First-principles data

| Compound | Symmetry | Functional | Result |
|---|---|---|---|
| Ta14NbMo | Cmmm | r²SCAN | wavelength of the dip in R(λ) 550 nm; dip reflectivity R$_{dip}$ 41 % |
| Sc5BeAl4 | P4/mmm | r²SCAN | ε$_{1}$ at 633 nm 1.9; ε$_{2}$ at 633 nm 26 |
| CaBaTl$_{2}$Cl$_{6}$ | P2$_{1}$/c | r2SCAN+rVV10 | heat of formation -2.19 eV atom⁻¹ |
| Fe$_{2}$Se$_{3}$O$_{12}$ | R$\bar{3}$ | r2SCAN+U | m$_{h}$* (ab plane) 22 m₀; c-axis hole effective mass 32 m₀ |
| Sb$_{2}$O$_{2}$S | P2$_{1}$/m | r2SCAN+rVV10 | shortest Sb–O distance 1.99 Å; shortest Sb–S distance 2.44 Å |
| GeVSe3 | P-1 | HSE | computed band gap E$_{g}$ 1.81 eV |
| ScSAt | Pmmn | r2SCAN+rVV10 | S quadrupolar coupling constant C$_{Q}$ (absolute value) 1.01 MHz; highest NQR transition frequency for S 0.536 MHz; V$_{zz}$(At) -33.8 ×10²¹ V/m²; EFG asymmetry (At) 0.10 |
| C$_{17}$H$_{13}$NO$_{3}$ | P$\bar{1}$ | r2SCAN+rVV10 | distance to the convex hull 229 meV atom⁻¹; cohesive energy E$_{c}$ 5.28 eV atom⁻¹; ρ$_{calc}$ 1.45 g/cm³ |